Calculated properties

According to rVV10, Cs2ZnGe3S8 [P21/c] (remark: it relaxed far from the starting structure) has a formation energy of -0.8 eV/atom.